First-principles data

ZnCdMnNbO<sub>6</sub> (space group No. 1), alternating spin-up and spin-down (010) planes | HSE06 hybrid DFT | largest spin moment on one atom 3.747 μB